compound, space group, case, method, remark, result
amorphous In-Zn oxide (In:Zn = 1:2), -, "O atom (neighbours Zn at 1.92 Å (which has 3 O), Zn at 1.93 Å (4 O), Zn at 1.97 Å (4 O), Zn at 2.13 Å (5 O); 3.31 Å from the defect) at an O vacancy (charge +2; the missing O was bonded to 1 In and 3 Zn; nearest metals Zn at 2.3 Å, In at 2.4 Å, Zn at 2.8 Å, Zn at 2.9 Å and Zn at 3.0 Å)", HSE06 on r²SCAN geometries, such values missed their lab check; a learned potential made the glass, ¹⁷O quadrupolar coupling constant C_Q 2.72 MHz; EFG asymmetry parameter η 0.61
B at the Si site with added H near the interface of a HfO2/SiO2 bilayer on Si0.75Ge0.25(001) strained to match Si, -, "7.3 Å into Si0.75Ge0.25 from interface 1 (top (001) face of Si0.75Ge0.25, in contact with SiO2)", r2SCAN, one site in one model; not checked against measurements, "hydrogen binding energy relative to the interstitial 6.6 Å inside Si0.75Ge0.25, with the Fermi level at the valence band maximum of Si0.75Ge0.25 (positive if bound) 0.85 eV; binding energy (positive if bound) relative to interstitial H 6.6 Å into the Si0.75Ge0.25, Fermi level at mid-gap of Si0.75Ge0.25 0.85 eV; binding energy (positive if bound) relative to interstitial H 6.6 Å into the Si0.75Ge0.25, Fermi level at the CBM of Si0.75Ge0.25 0.30 eV"
YAl3N4, Cm, "Rh on Y's site, an ordered alloy, with the pure elements as reservoirs", HSE06, a hybrid suits this metal reservoir poorly; not checked against measurements, "E_f(q = -2, EF = E_VBM) 10.27 eV"
V_O with added S near the a-Al2O3/a-InGaZnO4 interface, -, 0.6 Å from interface 1 on the amorphous Al2O3 side, TASK, one site in one model; one charge is only metastable; the glass itself may hold the carrier; the passivant doesn't stay bonded at the defect; includes a wider rearrangement of the stack; an unsure charge correction; its depth differs with its charge; the same calculation in HSE06 missed its lab check, thermodynamic transition level ε(+6/+4) relative to the valence band maximum of amorphous InGaZnO4 0.10 eV
a-HfO2 (6.7 OH/nm²), -, "surface O atom (bonded to 3 Hf, and to Si of the adsorbate; 2.5 Å below the adsorbate-free surface's top heavy atom) beside intact adsorbed SiH2, θ = 0.84 nm⁻²", r²SCAN ΔSCF on r²SCAN+rVV10 geometries, "its lab check passed, but had no case like this; one small patch, and a learned potential made the glass; at best metastable, as a reacted form is lower; a bond of the surface opens", "binding energy Eb of the oxygen 1s level with respect to the vacuum level of the surface without adsorbates (calibrated to one measured line) 535.16 eV; O 1s chemical shift referenced to the substrate's own O 1s line 0.81 eV; O 1s core-level shift excluding final-state screening, relative to the same line of the substrate 0.72 eV; final-state relaxation term in BE(O 1s) − BE(substrate O 1s) 0.09 eV"
tetragonal SrTiO3, -, "Tc substituting for Ti (Tc_Ti), net magnetization 2 μB (q = +1), 3 μB (q = 0)", DD-r²SCAN + one-dimensional multiphonon theory with HSE06 coupling, "the carrier changes its orbital on the way; depends on the cell's size; may include a distortion of the host itself; from an extrapolated curve; such values missed their lab check badly, and real capture can be far faster", "σp (direct multiphonon, 300 K, q = 0) 2.8e-17 cm²"
the gas-phase abstraction SnCl2 + CH3 → SnCl + CH3Cl, -, -, ωB97X-D3(BJ), -, "first product's Hirshfeld charge on tin 0.26 e; C-Cl distance (new bond, second product) 1.77 Å; Mayer bond index for the C-Cl bond formed in the second product 0.97; Hirshfeld charge on C in the second product -0.08 e"
Pd(111) (clean surface), -, "surface Pd atom (bonded to 9 Pd, and to Cl of the adsorbate; 0.1 Å above the adsorbate-free surface's top heavy atom) beside reacted SiHCl3 (split into Cl3Si (on Pd) and H (on Pd)), θ = 0.95 nm⁻²", RPBE ΔSCF on r²SCAN+rVV10 geometries, "its lab check passed, but had no case like this; other products may be lower", "Pd 3d5/2 BE (vs. EF, one-point calibration to experiment) 334.98 eV; Pd 3d5/2 chemical shift referenced to the substrate's own Pd 3d5/2 line -0.10 eV"